Calculated properties

Sc2InS [R-3m] by r²SCAN => r2SCAN resistivity of a square wire of width 8 nm at room temperature, including any spin-orbit correction 40.7 μΩ·cm, Drude relaxation time at room temperature (r2SCAN, with any spin-orbit correction) 12.2 fs, electrical resistivity due to phonon scattering at 77 K in the Ziman approximation, using r2SCAN with any correction for spin-orbit interaction 4.70 μΩ·cm, ħω_p (r²SCAN) 3.77 eV, r2SCAN phonon-limited temperature coefficient of resistivity α at room temperature with any correction for spin-orbit coupling 0.366 % per K, resistivity anisotropy ρ_max/ρ_min (r2SCAN, with any spin-orbit correction) 1.52